Calculated properties

r²SCAN gives ThAu (space group Cmcm, no. 63) ((001) plane strained biaxially by +1%) a volume of 26.3 A^3/atom.